## Co3RuNb2 (space group P63/mmc)
r2SCAN results
lattice parameter a: 4.768 Å
cell parameter along the c axis: 8.230 Å

## Ag2MgGeSe4 (space group I-4), (100)-oriented surface, 5.9 Å thin film
LDA results
remark: doubtful: it includes the strain energy of another functional's geometry
E_surf: 0.52 J m-2

## Sc4Te3Se3 (space group C2)
OFR2 results
remark: doubtful: it includes the strain energy of another functional's geometry
mixing enthalpy with respect to R-3c Sc2Te3 and R-3c Sc2Se3: 34.74 meV per atom

## Pt4S4Se3Te (space group P3m1), neutral H interstitial, 36-atom cell
HSE06 results
electronic density of states near the Fermi level (within about 0.4 eV): 0.181 states/eV per atom

## Mn4Al13Si4 (space group I-4m2)
PBEsol+DMFT results
largest paramagnetic-state d-shell local moment at long times: 0.377 μB
instantaneous d-shell moment (maximum over sites): 1.884 μB

## Zn3Cd2S5 (space group Cm), (010)-oriented surface, 7.8 Å thin film
HISS results
IP: 7.07 eV

## Cd2KCsP2 (space group P-3m1), (11-20)-oriented surface, 6.6 Å thin film
LDA results
electron affinity (EA): 3.38 eV

## NiCo2Rb2S4 (space group Fmmm), (110)-oriented surface, 9.8 Å thin film
HSE06 results
calculated Eg: 1.60 eV

## Ni3Pt (space group I4/mmm), (100)-oriented surface, 7.2 Å thin film
PBEsol results
work function Φ: 5.19 eV

## InPdTiMg (space group P4mm), cadmium substituting for indium, 1 out of 8
r2SCAN+SOC results
substitution energy E_sub: 0.19 eV

## CdCu2O4 (space group I41/a), sulfur substituting for oxygen, 1 out of 16
AK13 results
calculated largest gap near EF: 0.519 eV
calculated energy gap between occupied and unoccupied states: 0.519 eV

## Cd4MgS2Se3 (space group Cm), indium substituting for cadmium (site 2 of 4), 1 out of 12
optB86b-vdW results
remark: doubtful: it includes the strain energy of another functional's geometry
substitution energy E_sub: 0.70 eV

## Ni4Pt2Co, (100) thin film, around 8 Å in thickness, indices relative to the ordered structure's axes, outermost Pt exchanged for Pd
r2SCAN results
electronic density of states near the Fermi level (within about 0.2 eV): 0.925 states/eV per atom
spin polarization around the Fermi energy: -67.19 %
maximum spin magnetic moment on a single atom: 2.130 μB

## Cr5W (space group P-1)
r2SCAN results
Debye temperature from elastic wave velocities: 527.3 K

## W3TaS7Se (space group Pm), neutral selenium-on-tungsten antisite defect (next to 5 S and 1 Se), vs. pure elements, 24 atoms/cell
rVV10 results
formation enthalpy: 5.38 eV

## BiAgFr2Cl6 (space group Fm-3m), zinc substituting for bismuth, 1 out of 4
r2SCAN results
remark: doubtful: a reported test of magnetic order or of stability may not show what is said of it
substitution energy E_sub: 0.74 eV

## MgCd2S3 (space group Cmc21), (100) surface, 6.1 Å film
r2SCAN results
E_surf: 0.49 J m-2

## Co3MnHf2 (space group R-3m), iridium substituting for cobalt, 1 out of 12
r2SCAN results
lattice parameter a: 4.972 Å
cell parameter along the c axis: 11.96 Å
average distance from the dopant site to its 6 nearest neighbors: 2.544 Å
volume change per atom: 1.563 %

## ZnAg2AsSe2S2 (space group C2)
r2SCAN results
average distance between S and its 4 nearest neighbours: 2.441 Å
average distance between Se and its 4 nearest neighbours: 2.559 Å

## CuPd2Hf (space group I4/mmm), (100)-oriented surface, 5.9 Å thin film
HSE06 results
work function Φ: 4.17 eV

## TiHf3C2N2 (space group C2/m)
SG4 results
electronic density of states near the Fermi level (within about 0.4 eV): 0.267 states/eV per atom

## Pd3Se2 (space group Cmcm), chlorine substituting for selenium (8-fold site), 1 out of 12
optB86b-vdW results
electronic density of states near the Fermi level (within about 0.4 eV): 0.602 states/eV per atom

## YLaBC2 (space group I4mm), (100)-oriented surface, 5.6 Å thin film
r2SCAN+SOC results
remark: doubtful: the cell's symmetry or starting geometry may have kept it from a lower structure
work function Φ: 3.71 eV

## La4SSe5 (space group Immm), neutral vacancy on the lanthanum sublattice (next to 6 Se), vs. pure elements, 30 atoms/cell
MACE-MPA-0 (machine-learned potential) results
formation enthalpy: 7.90 eV